Calculated properties

- Pd₈Au₂Te (palladium gold telluride) (C2/m), (100) face, 13.7 Å thick: DFT-HSE06 average DOS within approximately ±0.2 eV of the Fermi level 0.480 states/eV per atom